{"compound": "cubic nickel monoaluminide", "space_group": "Pm-3m", "system": "surface step running in the [011] direction on the (100) facet with aluminum termination, unreconstructed, one layer high, from the vicinal (5 -1 1) surface with terraces 10.1 Å wide, second lowest-energy edge termination in PBEsol at midway chemical potentials, whose least coordinated atom is Al with 6 neighbours, stoichiometric", "method": "PBEsol", "remark": "such dipoles came out smaller than the few measured ones", "step-edge dipole p_step per unit cell along the step (positive if the work function drops) [D]": 0.057}
{"compound": "cubic ruthenium monoaluminide", "space_group": "Pm-3m", "system": "surface step running in the [011] direction on the (100) facet with aluminum termination, unreconstructed, one layer high, from the vicinal (3 -1 1) surface with terraces 6.3 Å wide, third lowest-energy edge termination in PBEsol at midway chemical potentials, whose least coordinated atom is Al with 7 neighbours, with 1 fewer Al atom per period than the crystal and its terraces would have", "method": "r²SCAN+rVV10 on rescaled PBEsol geometries", "remark": "run without spin, though a magnetic state lies lower; such dipoles came out smaller than the few measured ones", "step-edge dipole p_step per unit cell along the step (positive if the work function drops) [D]": -0.853}
{"compound": "nickel disilicide", "system": "close-packed step with a triangular microfacet (type B) between (111) terraces, fluorite structure, unreconstructed, terrace ending in a whole Si-Ni-Si layer, one layer high, from the vicinal (331) surface with terraces 7.7 Å wide, second lowest-energy edge termination in PBEsol at midway chemical potentials, whose least coordinated atom is Ni with 4 neighbours, with 1 fewer Si atom per period than the crystal and its terraces would have", "method": "LDA on rescaled PBEsol geometries", "remark": "such dipoles came out smaller than the few measured ones", "step-edge dipole p_step per unit cell along the step (positive if the work function drops) [D]": -0.182}
{"compound": "cubic elemental rhodium", "space_group": "Fm-3m", "system": "close-packed step with a triangular microfacet (type B) between (111) terraces, obtained from the unreconstructed stepped (775) surface with single-layer steps and 14.6 Å terraces", "method": "PBEsol", "remark": "such dipoles came out smaller than the few measured ones", "step-edge dipole p_step per unit cell along the step (positive if the work function drops) [D]": 0.193}
{"compound": "Co", "space_group": "P63/mmc", "system": "open step along [1-100] on the (0001) surface, unreconstructed, one layer high, from the vicinal (1 1 -2 10) surface with terraces 6.1 Å wide, mean of two alternating steps", "method": "LDA on rescaled PBEsol geometries", "remark": "such dipoles came out smaller than the few measured ones", "step-edge dipole p_step per unit cell along the step (positive if the work function drops) [D]": 0.356}
{"compound": "cubic titanium(III) nitride", "space_group": "Fm-3m", "system": "open step edge running parallel to [11-2] on N-terminated (111) terraces, unreconstructed one-layer steps separated by 4.5 Å terraces on vicinal (153), minimum-energy edge termination in PBEsol with chemical potentials halfway between their limits, edge atom with fewest neighbors is N with 3, 1 fewer N per repeat length than bulk and terraces account for", "method": "RPBE on rescaled PBEsol geometries", "remark": "such dipoles came out smaller than the few measured ones", "step-edge dipole p_step per unit cell along the step (positive if the work function drops) [D]": 2.279}
{"compound": "cobalt disilicide", "system": "close-packed step with a triangular microfacet (type B) between (111) terraces, C1 (fluorite) structure, non-reconstructed stepped (331) surface, whole Si-Co-Si sandwich outermost, one-layer steps between 7.6 Å terraces, energetically second most favourable edge in PBEsol halfway between the chemical potential limits, edge coordination down to 4 at Si, surplus of 1 Si per step period over crystal and terraces", "method": "LDA on rescaled PBEsol geometries", "remark": "rough, as it depends on the slab's thickness; such dipoles came out smaller than the few measured ones", "step-edge dipole p_step per unit cell along the step (positive if the work function drops) [D]": -0.105}
{"compound": "cubic elemental tantalum", "space_group": "Im-3m", "system": "[1-11] step on the (110) surface, obtained from the unreconstructed stepped (6 5 -1) surface with single-layer steps and 14.7 Å terraces", "method": "PBEsol", "remark": "such dipoles came out smaller than the few measured ones", "step-edge dipole p_step per unit cell along the step (positive if the work function drops) [D]": 0.345}
{"compound": "cubic molybdenum", "space_group": "Im-3m", "system": "step edge parallel to [01-1] (vicinal tilt toward (111)) between (211) terraces, obtained from the unreconstructed stepped (433) surface with single-layer steps and 6.3 Å terraces", "method": "RPBE on rescaled PBEsol geometries", "remark": "such dipoles came out smaller than the few measured ones", "step-edge dipole p_step per unit cell along the step (positive if the work function drops) [D]": 0.116}